DFT results

fluorinated m-HfO2(-111) slab with 18.3 F atoms per nm² of surface, surface F atom (bonded to Hf, and to Al of the adsorbate; 0.4 Å below the adsorbate-free surface's top heavy atom) beside reacted AlHMe2 (split into CH3Al (on F) and CH4 (with no bond to the surface)), coverage 0.76 per nm²
functional: r2SCAN on r2SCAN+rVV10 geometries
remark: the surface is metastable, as it has a lower form; other products may be lower; less sure, as electrons probably drifted into a level that the hole pulls down
F Bader charge (core-hole state, incl. hole charge): -0.04 e

a-InGaZnO4 (6.9 OH/nm²), F atom (in F4HMoO; bonded to Mo; accepting an H bond from O; one of 4 alike) of the adsorbed product of the step O-MoF5* + H2O → O-MoF4(OH)* + HF (earlier: MoF6 binds at O-H and loses F as HF), coverage 0.86 per nm²
functional: r2SCAN on r2SCAN+rVV10 geometries
remark: one small patch, and a learned potential made the glass; the surface is metastable, as it has a lower form; the product may have lower forms
ground-state QTAIM charge of F: -0.61 e
F Bader charge (core-hole state, incl. hole charge): 0.03 e
core-hole-induced increase in the adsorbate's Bader electron count (overestimates CT): 0.32
range (max − min) of F 1s shifts over like atoms in the initial-state approximation: 0.27 eV

one fluorine atom introduced into the amorphous Ru50Ta50 structure, in one cell, at the most stable site, with nearby atoms Ta 2.09, Ta 2.14, Ta 2.19 Å away
functional: r²SCAN
remark: a learned potential made the glass
Bader effective charge of F: -0.84 e
rough estimate of the partial volume of fluorine: 11.0 Å^3
largest single-atom displacement in the host matrix (species: Ta): 0.73 Å

2H-MoS2, F-O pair (F_S–O_S), 2H polytype, at the measured lattice, charge -1, atom: F with 2 Mo at 2.14 Å and 1 O at 2.55 Å, part of the defect
functional: r²SCAN
F Bader charge q (ground state): -0.72 e

(101)-oriented α-cristobalite SiO2 with a single-silanol surface concentration of 4.9 × 10¹⁴ cm⁻², F atom (in a molecule with no bond to the surface; bonded to Br) of intact adsorbed BrF3, coverage 0.61 per nm²
functional: r2SCAN on r2SCAN+rVV10 geometries
ground-state QTAIM charge of F: -0.48 e

Rh (Fm-3m), decohesion at a (111) layer of interstitial fluorine atoms, 4.0 F per nm² or 1 per 4 primitive cells of the plane, neutral cell, cut between atomic planes 2.19 Å apart, with F in the crystal before cleaving
functional: r²SCAN
remark: r2SCAN probably overstates the clean faces' magnetism
net Bader charge of fluorine: -0.66 e
minimum F-Rh distance: 1.928 Å
expansion perpendicular to the sheet: 0.60 Å

hydroxylated monoclinic ZrO2(-111), with 4.5 bridging OH per nm², F atom (bonded to C; one of 2 alike) of intact adsorbed hexafluorobutadiene, coverage 0.75 per nm²
functional: r2SCAN on r2SCAN+rVV10 geometries
ground-state QTAIM charge of F: -0.66 e
F Bader charge (core-hole state, incl. hole charge): 0.07 e
core-hole-induced increase in the adsorbate's Bader electron count (overestimates CT): 0.17

β-Si3N4(0001) slab terminated by 6.0 NH2 and 6.0 NH per square nanometer of surface, F atom (in C5H4F3O2, which has no bond to the surface; bonded to C; one of 3 alike) of reacted trifluoroacetylacetone (enol) (split into C5H4F3O2 (with no bond to the surface) and H (on N)), coverage 0.67 per nm²
functional: r2SCAN on r2SCAN+rVV10 geometries
remark: other products may be lower
ground-state QTAIM charge of F: -0.68 e
F Bader charge (core-hole state, incl. hole charge): 0.05 e
core-hole-induced increase in the adsorbate's Bader electron count (overestimates CT): 0.05
range (max − min) of F 1s shifts over like atoms in the initial-state approximation: 0.06 eV

pristine bixbyite-type In2O3(111), F atom (in F5W; bonded to W, and to In of the surface; one of 2 alike) of reacted WF6 (split into F5W (on In and O) and F (on In)), coverage 0.56 per nm²
functional: r2SCAN on r2SCAN+rVV10 geometries
remark: other products may be lower
ground-state QTAIM charge of F: -0.70 e
F Bader charge (core-hole state, incl. hole charge): 0.00 e
core-hole-induced increase in the adsorbate's Bader electron count (overestimates CT): 0.20

AlTa2C (P6_3/mmc), bound F–vacancy pair, with the vacancy on the C site,, F next to 3 Ta and 3 Al
functional: r²SCAN
net Bader charge of fluorine: -0.92 e
QTAIM atomic basin volume of F: 8.8 Å^3

HfC (Fm-3m), bound F–vacancy pair, with the vacancy on the C site,, F next to 6 Hf
functional: r²SCAN
net Bader charge of fluorine: -0.88 e
QTAIM atomic basin volume of F: 10.6 Å^3

(0001) surface of AlN with three fluorine atoms for every four outermost aluminum atoms, surface F atom (bonded to Al, and to Zr of the adsorbate; 0.1 Å below the adsorbate-free surface's top heavy atom; one of 2 alike) beside intact adsorbed ZrCl4, coverage 1.00 per nm²
functional: r2SCAN on r2SCAN+rVV10 geometries
remark: the slab has an unscreened polarization field; a bond of the surface opens
ground-state QTAIM charge of F: -0.84 e
F Bader charge (core-hole state, incl. hole charge): -0.06 e
range (max − min) of F 1s shifts over like atoms in the initial-state approximation: 0.06 eV

one fluorine atom introduced into the amorphous Ru80P20 structure, in one cell, at the most stable site, with nearby atoms Ru 2.17, Ru 2.25, Ru 2.45, Ru 2.47 Å away
functional: r²SCAN
remark: a most stable site has a host atom moved to another place, and a lower one may have been missed; a learned potential made the glass
Bader effective charge of F: -0.72 e
rough estimate of the partial volume of fluorine: 13.1 Å^3
largest single-atom displacement in the host matrix (species: Ru): 2.39 Å

4H-SiC, F-Ga pair (F_C–Ga_Si), 4H polytype, charge 0, on the Si site with 4 C at 1.89 to 1.90 Å and the C site with 4 Si at 1.89 Å, atom: F with 1 Si at 1.66 Å and 1 Ga at 2.07 Å, part of the defect
functional: r²SCAN
F Bader charge q (ground state): -0.94 e

fluorine-passivated Si(111) surface with one F per outermost Si atom, surface F atom (bonded to B of the adsorbate; 2.7 Å above the adsorbate-free surface's top heavy atom) beside reacted BCl3 (split into BCl2F (with F from the slab, with no bond to the surface) and Cl (on Si)), coverage 0.87 per nm²
functional: r2SCAN on r2SCAN+rVV10 geometries
remark: an idealized termination; other products may be lower
ground-state QTAIM charge of F: -0.82 e
F Bader charge (core-hole state, incl. hole charge): -0.01 e